Calculated properties

When tetragonal CoPt3Ni2Si6 in P4mm, tetragonal is calculated with SCAN+rVV10, the mean density of states in a window of roughly ±0.4 eV centred on E_F is 0.215 states/eV per atom.
We ran DFT-PBEsol on the (101) surface of FeNi5 in P4/mmm (11.9 Å film) and found that its mean nearest-neighbour distance is 2.408 Å, its film thickness t from the outermost nuclear positions is 10.93 Å and its minimum interatomic distance is 2.343 Å.
We ran DD-r2SCANH on orthorhombic MgZnGeO4 in Imma, orthorhombic and found that its calculated VBM–CBM gap is 5.10 eV.
When a (100)-oriented monoclinic TiNbSi4 surface in C2/m, monoclinic (13.6 Å film) is calculated with HSE12s, the mean density of states in a window of roughly ±0.2 eV centred on E_F is 0.454 states/eV per atom.
When SbGaS2Te in Cc is calculated with DFT-HSE06 (remark: doubtful: it includes the strain energy of another functional's geometry), the ΔH_f is -0.39 eV atom⁻¹.
When Hf3Ir3GaGe2 in P-62m is calculated with DFT-PBEsol, the ΔH_f is -0.88 eV atom⁻¹.
We ran DFT-r2SCAN on the neutral P vacancy (V_P) in tetragonal ZrMnFeP2 in I-4m2, tetragonal (25-atom cell) and found that its mean density of states in a window of roughly ±0.4 eV centred on E_F is 0.600 states/eV per atom, its electron spin polarization in an energy window around E_F is -6.93 %, its cell spin magnetic moment is 5.919 μB and its largest local magnetic moment (spin contribution) is 2.574 μB.
We ran DFT-HSE06 on a (110)-oriented tetragonal Ir3Rh5 surface in P4/mmm, tetragonal (5.7 Å film) and found that its calculated VBM–CBM gap is 0.00 eV.
When Ca3Au9Sn2 in C2/m is calculated with r2SCAN+D3(BJ), the mean density of states in a window of roughly ±0.4 eV centred on E_F is 0.352 states/eV per atom.
When Ge on the Al site (Ge_Al) in monoclinic Ga2AlAsSb2 in Cm, monoclinic (1 in 6) is calculated with SevenNet-l3i5 (machine-learned potential), the substitution energy E_sub is 0.93 eV.
We ran OFR2 on a neutral interstitial H atom (H_i) in tetragonal Pd3Sn in I4/mmm, tetragonal (32-atom cell) and found that its mean density of states in a window of roughly ±0.4 eV centred on E_F is 0.385 states/eV per atom.
When orthorhombic FrRb4H5 in Immm, orthorhombic is calculated with DFT-PBEsol, the volume per atom is 27.4 A^3/atom.